{"formula": "second transition state in the aqueous cleavage of the Si-O bond of Si(C(CH3)3)(CH3)2-OSiH3 (a cluster model of a silylated oxide or low-k film) by F⁻", "case": "3 further explicit waters, etchant at 1 mol/L, associative path; at this point: Si-O breaks", "xc": "B3LYP-D4/C-PCM", "Si–O distance to the leaving group [Å]": 2.273, "magnitude of the unstable-mode frequency [1/cm]": 99}
{"formula": "first transition state in the aqueous cleavage of the Si-O bond of Si(CH3)(OH)2-OSiH3 (a cluster model of a low-k organosilicate) by acid hydrolysis with H3O⁺", "case": "2 further explicit waters, etchant at 1 mol/L, associative path; at this point: Si-O forms and H transfer", "xc": "B3LYP-D4/C-PCM", "Si–O distance to the leaving group [Å]": 1.809, "magnitude of the unstable-mode frequency [1/cm]": 87, "incipient Si–O bond length [Å]": 2.243, "angle between the incoming and leaving groups at the reaction center [°]": 172}
{"formula": "intermediate in the aqueous cleavage of the Si-O bond of Si(OSiH3)2F-OSiH3 (a cluster model of SiO2) by acetic acid", "case": "3 further explicit waters, etchant at 1 mol/L, associative path; at this point: adduct", "xc": "B3LYP-D4/C-PCM", "Si–O distance to the leaving group [Å]": 1.653}
{"formula": "gas-phase protolysis SiCl(CH3)3 + CH3C(O)OH → Si(CH3)3(OC(CH3)(O)) + HCl", "xc": "ωB97X-D3(BJ)", "length of the newly formed Si–O bond in the first product [Å]": 1.71, "Mayer bond order between the newly bonded Si and O atoms in the first product": 1.00, "Hirshfeld charge of Si in the first product [e]": 0.45, "r(H–Cl) for the bond formed in the second product [Å]": 1.28, "BO_Mayer(H–Cl) of the new bond in product 2": 0.99}
{"formula": "1st TS for Si-O cleavage with HF2⁻(aq) as the etching species and the SiF3-OSi(OH)3 cluster standing in for SiO2", "case": "4 further explicit waters, etchant at 1 mol/L, associative path; at this point: Si-F forms and H transfer", "xc": "B3LYP-D4/C-PCM", "Si–O distance to the leaving group [Å]": 1.595, "magnitude of the unstable-mode frequency [1/cm]": 197, "incipient Si–F bond length [Å]": 2.271, "angle between the incoming and leaving groups at the reaction center [°]": 83}
{"formula": "second TS of Si-O bond breaking in the low-k organosilicate model cluster Si(CH3)(OH)2-OSiH3 by OH⁻ in aqueous solution", "case": "6 further explicit waters, etchant at 1 mol/L, associative path; at this point: Si-O breaks", "xc": "B3LYP-D4/C-PCM", "Si–O distance to the leaving group [Å]": 2.219, "magnitude of the unstable-mode frequency [1/cm]": 151}
{"formula": "1st TS for Si-O cleavage with OH⁻(aq) as the etching species and the Si(OSiH3)(OH)2-OSiH3 cluster standing in for SiO2", "case": "no further explicit waters, etchant at 1 mol/L, associative path; at this point: Si-O forms and H transfer", "xc": "B3LYP-D4/C-PCM", "Si–O distance to the leaving group [Å]": 1.666, "magnitude of the unstable-mode frequency [1/cm]": 212, "incipient Si–O bond length [Å]": 2.389, "angle between the incoming and leaving groups at the reaction center [°]": 172}
{"formula": "the first transition state in the aqueous cleavage of the Si-O bond of Si(OSiH3)(OH)2-OSiH3 (a cluster model of SiO2) by HF2⁻", "case": "4 further explicit waters, etchant at 1 mol/L, associative path; at this point: Si-F forms and H transfer", "xc": "B3LYP-D4/C-PCM", "Si–O distance to the leaving group [Å]": 1.681, "magnitude of the unstable-mode frequency [1/cm]": 144, "incipient Si–F bond length [Å]": 2.099, "angle between the incoming and leaving groups at the reaction center [°]": 176}